Computed values

Calculations on NaIn3Se3 [Pnnm] with r²SCAN+rVV10 yield a density ρ of 5.38 g/cc, an E_compound − E_competing phases of 3 meV/atom and a cohesive energy of 3.22 eV/atom. With DFT (PBEsol), we obtain for Li2IrPd [R-3m] an electron-phonon resistivity at 300 K of 7.4 uOhm cm. With r2SCAN meta-GGA, we obtain for TiAu2Zn [P4/mmm] a V/N of 16.3 A^3/atom. Calculations on TaI2Br3 [Pmmn] with HSE06 hybrid DFT yield a theoretical direct gap Eg^dir of 2.83 eV. With r2SCAN meta-GGA, we obtain for SrGeN [P4/nmm] a net spin moment of 0.00 μB/atom. Calculations on TaTc3 [Fm-3m] with r2SCAN meta-GGA yield a density ρ of 13.00 g/cc and a total density of states (TDOS) at EF of 1.186 per eV per atom. Calculations on AgSb2Se3Cl [C2/m] with HSE06 with spin-orbit coupling yield an Eg,dir − Eg (HSE06+SOC) of 0.20 eV and a spin–orbit lowering of the HSE06 gap Eg of 0.04 eV. Calculations on TlTa2Se4 [P-3m1] with r2SCAN meta-GGA yield a V/N of 23.1 A^3/atom. Calculations on LiTh3AsO5 [P4/nmm] with r2SCAN meta-GGA yield a V/N of 15.8 A^3/atom. With r2SCAN meta-GGA, we obtain for inverse perovskite Sc3InN a r2SCAN plasma frequency of 2.97 eV, a ρ(300 K) for 8 nm × 8 nm wire from r2SCAN of 49.2 uOhm cm, a ρph(77 K) from Ziman's formula with r2SCAN of 1.61 uOhm cm, a r2SCAN phonon-limited TCR at 300 K of 0.42 % per K, a Drude relaxation time at 300 K (r2SCAN) of 25.8 fs and a maximum-to-minimum directional resistivity ratio from the r²SCAN functional of 1. With r2SCAN meta-GGA, we obtain for KSb4O6Br [P6/mmm] an optical permittivity ε_opt of 3.76. Calculations on Li4H3 [P-3m1] with rev-vdW-DF2 yield a density ρ of 0.76 g/cc, an E_compound − E_competing phases of 54 meV/atom and a total density of states (TDOS) at EF of 0.06 per eV per atom.